Ga4ZrTm (Imm2), (103) face by DFT-r2SCAN (remark: on the Tm side of (103), next to Ga, Tm and Zr) → activation barrier Ea for N2(ads) dissociation calculated with the r2SCAN functional 1.35 eV, DFT-r2SCAN reaction barrier for N2 dissociation starting from the free molecule and clean surface 0.49 eV, energy of dissociatively adsorbed N2 with adjacent fragments, using the r²SCAN functional -1.36 eV, energy of the N2 dissociation transition state with the r2SCAN functional 0.49 eV
ordered LaGe0.5Si0.5 (P21/m), (001) face by DFT-r2SCAN (remark: on (001), next to La and Si) → activation barrier Ea for N2(ads) dissociation calculated with the r2SCAN functional 0.32 eV, energy of the N2 dissociation transition state with the r2SCAN functional -0.72 eV, energy of dissociatively adsorbed N2 with adjacent fragments, using the r²SCAN functional -2.85 eV